r2SCAN+D3(BJ)-ATM predicts that the neutral Sr self-interstitial in strontium ruthenium gallium oxide Sr4RuGaO8 in #65 (pure-element reservoirs, 28-atom supercell) (remark: not the ground state) has an E_form of 1.39 eV.
DFT-PBEsol predicts that Ru2Ir3Zn intermetallic in #123 has a density of states N(E) averaged over approximately E_F ± 0.2 eV of 0.712 states/eV per atom, a G_H of 169.0 GPa, an E_VRH of 426.8 GPa, a second-order elastic constant C11 of 633.2 GPa, a second-order elastic constant C12 of 114.7 GPa and a second-order elastic constant C13 of 198.6 GPa.